Simulation summary

Crystal, Theory, Result
"Li hopping along O-Si⁴⁺-P(for O) in amorphous SiO2, model E (around 25: Si-O-Si 120° and 124°)", PET-MAD (a learned potential), energy after the jump minus energy before -0.299 eV; diffusion barrier 0.13 eV
"S for Ge in plane 2 (site 4, with 2 Ge and 2 Si as neighbours) at a contact of amorphous Ti0.33(Si,Ge)0.67 on Si0.5Ge0.5, sample 2", "r²SCAN (VASP, relaxed)", segregation energy with respect to a bulk site -1.40 eV; ΔΦBn -0.854 eV; V_doped − V_undoped 2.09 Å^3